Simulation summary

NaLi2MoF6 (space group R-3, rhombohedral) (uniaxially strained by -3% along [0001]) was studied in PBEsol, where its largest on-site spin moment equals 1.910 Bohr magnetons, its strain energy equals 2.302 meV per atom and its stress along the uniaxial loading direction (positive for tension) equals -1.918 GPa. Within r2SCAN+D4, Mg2BeHgZn2Te3S3 (space group P1, triclinic) is found to have a mean electronic dielectric constant ε∞ of 6.433 and a zero-frequency electronic refractive index (directional average) of 2.536. BaK2HfSe3S (space group P1, triclinic) was studied in PBEsol (remark: doubtful), where its hole effective mass (harmonic mean over directions) equals 2.212 m0. Within r2SCAN, Mo2Cr3Fe (space group R-3m) (at 8 GPa) is found to have an average volume per atom of 12.3 Å^3/atom. ScZrN (space group P3m1) was studied in HSE06, where its average volume per atom equals 16.1 Å^3/atom. Within PBEsol, NiIn4 (space group Pm-3m, cubic) is found to have an average volume per atom of 23.8 Å^3/atom. Within PBEsol, ordered BaS0.5Te0.5 (space group P4/mmm, tetragonal) is found to have a lowest optical-branch frequency at the BZ center (negative for an imaginary mode) of 42.04 cm⁻¹. Within r2SCAN, Ta3Te (space group Pm-3n) is found to have a λ of 0.778 and an electron mean free path at room temperature of 3.828 nm. AuCu2Sn (space group I-4m2, tetragonal) was studied in LDA, where its ρλ along the c-axis equals 12.04 10⁻¹⁶ Ω m². Within PET-OMAD-S (machine-learned potential), Sb4AlP4As (space group I-4m2) (remark: without LO-TO splitting) is found to have an ω_max(Γ) of 411 cm⁻¹. ZnBi2SnO6 (space group R3, rhombohedral) was studied in SevenNet-0 (machine-learned potential), where its bulk modulus K equals 84 GPa. Ru3Ir (space group Pmm2, orthorhombic) was studied in r2SCAN, where its λ equals 0.442 and its electron mean free path at room temperature equals 7.669 nm.